Formula; Symmetry; Functional; Result
ordered Ba0.75Ca0.25O; Amm2, orthorhombic; HSE; calculated smallest direct band-gap energy E_g,dir 3.75 eV
Ca2CdZn2Se5; I-4m2, tetragonal; DD-r2SCANH with spin-orbit coupling; excess of the smallest direct bandgap over the fundamental bandgap at the DD-r2SCANH level 0.00 eV